{"formula": "GeSb2S2Te2", "sg": "No. 160", "case": "two-dimensional structure, 1-layer", "xc": "DFT-LDA", "theoretical smallest direct gap [eV]": 0.924}
{"formula": "(010)-oriented ordered Sr0.5Ca0.5H2 surface", "sg": "No. 26", "case": "d_slab = 20.8 Å", "xc": "BLYP+D3(BJ)", "theoretical smallest direct gap [eV]": 3.683}
{"formula": "ordered K0.5Na0.5I", "sg": "No. 166", "xc": "HSEsol", "theoretical smallest direct gap [eV]": 4.726}
{"formula": "Mg2Ge3O8", "case": "(100) film, about 10 Å thick (on the ordered crystal's own axes), with Sn for the outermost Mg", "xc": "PBE+D3(BJ)", "theoretical smallest direct gap [eV]": 3.476}